crystal  space group  case  functional  computed bandgap energy [eV]
PbO  -  sheet, +2% uniaxial strain along a shortest lattice vector  PBE0@PBE  4.5
Cd2 Mg1 O3  P-3m1  +2% biaxial strain in the (0001) plane  GLLB-SC  1.9
Ta2 W3  Fmmm  -  DFT (LDA)  0.0
Hf1 N2 W1  P-6m2  -1.5% uniaxial strain along [1-100]  DFT-r2SCAN  0.0
Ga2BAs3  P3m1  -  LAK  0.3
Cd1 S2 Zn1  R3m  -2.4% uniaxial strain along [0001], other dimensions held  DFT-r2SCAN  1.9
Ge4SSeTe2  Pm  -1% biaxial strain in the (010) plane  DFT-HSE06  0.3
Al8 Fe4 Th1  I4/mmm  -  AM05  0.0